According to LAK on r2SCAN geometries, an O atom (bonded to 1 In and 2 Ga; 3.48 Å from the defect) at interstitial H (charge +1; as a hydroxyl; nearest metals Ga at 2.4 Å, In at 2.7 Å, Ga at 3.0 Å, Zn at 3.1 Å and Ga at 3.4 Å) in amorphous InGaZnO_x (In/Ga/Zn molar ratio 1/4/1) (remark: such values missed their lab check; a learned potential made the glass) has a quadrupole coupling C_Q of ¹⁷O of 6.58 MHz.
At the PBEsol with a finer k-mesh on r2SCAN+rVV10 geometries level, a ferroelectric o-phase (Pca21) ZrO$_{2}$ (001) layer between two grounded W (110) contacts (8 cation planes thick, bcc W strained to fit the film, abrupt single-domain model, polarization counted from cubic fluorite, with 1/2 O added and 1/2 H added for each outermost cation at its top interface) (remark: not checked against measurements) shows an energy difference between the polarities (polarized up minus down) of 0.08 J/m².
According to RPBE//rev-vdW-DF2, CH$_{3}$(ads) on TiSi$_{2}$(111) (C54 phase, Si termination) with a precoverage of 8.8 Si/nm² (supercell area of 1.36 nm²) (remark: the same calculation in rev-vdW-DF2 missed its lab check on clean surfaces) has an adsorption energy (negative if bound) of -2.17 eV and a change in adsorption energy from the clean surface (positive if weaker) of -0.45 eV.
At the rev-vdW-DF2 level, silver on the nitrogen site in freestanding monolayer h-BN (remark: the electrons may not be bound; the conduction band edge is a weakly bound state; such values missed their lab check) shows a transition level below conduction band (0/-1) of 0.08 eV.